Calculated properties

r²SCAN gives Mg$_2$NiCu$_4$Zn intermetallic (No. 123) an absorptive part of the interband relative permittivity at 3 eV of 9.1 and an absorptive part of the interband relative permittivity at 5 eV of 5.4.
r2SCAN+rVV10 predicts that Tb4OsBr4 (C2/c) has a m$_e$* of 2.60 m_0.
r2SCAN+rVV10 predicts that the thallium copper sulfide Tl$_2$CuS$_6$ (No. 15) has a sulfur 3p band centre (filled states only, Fermi level at zero) of -3.81 eV.
r²SCAN predicts that ZrNb$_3$V$_8$ intermetallic (No. 156) has an E$_f$ of 0.0 eV per atom.
r²SCAN predicts that the radium osmium oxide Ra$_2$OsO$_4$ (No. 139) has a cell volume per atom of 16 Å³/atom.
r2SCAN+rVV10 gives BaTeSe$_2$ (No. 21) a N_5d(E$_F$) of Ba in states/(eV·Ba atom) of 0.041, a N_5s(E$_F$) of Te in states/(eV·Te atom) of 0.015, a N_5p(E$_F$) of Te in states/(eV·Te atom) of 0.21 and a N_4p(E$_F$) of Se in states/(eV·Se atom) of 0.20.
r2SCAN+rVV10 gives C$_8$H$_{22}$I$_6$N$_2$ (No. 2) a compression modulus of 12 GPa.
r²SCAN gives the silver indium fluoride Ag$_5$In$_2$F$_{12}$ (No. 12) a total magnetic moment per atom of 0.1 Bohr magnetons per atom.